When the transition state in the aqueous cleavage of the Sc-O bond of Sc(OH)2(H2O)-OSi(OH)3 (a cluster model of a silicate of Sc) by OH⁻ (3 further explicit waters, etchant at 1 mol/L, hydrolysis; at this point: Sc-O breaks) is calculated with B3LYP-D4/C-PCM, the Sc–O distance to the leaving group is 3.005 Å and the imaginary frequency magnitude is 79 cm-1.
When transition state no. 3 in the aqueous reaction of the fluorine anion F⁻ that cleaves the Sc-O bond of ScF2(H2O)-OSc(OH)2(H2O), a Sc2O3 cluster model (3 further explicit waters, etchant at 1 mol/L, a path on which the metal first binds the new group; at this point: Sc-O breaks) is calculated with B3LYP-D4/C-PCM, the Sc–O distance to the leaving group is 2.850 Å and the imaginary frequency magnitude is 70 cm-1.
When the gas-phase protolysis ScCp2Cl + HCOOH → Sc(HCOO)CpCl + CpH is calculated with ωB97X-D3(BJ), the new Sc–O bond length in the first product is 2.13 Å, the Mayer bond order of the first product's new scandium–oxygen bond is 1.04, the q_Hirshfeld(Sc) in product 1 is 0.53 e, the newly formed H–C bond distance in product 2 is 1.11 Å and the MBO of the newly formed H–C bond in product 2 is 0.92.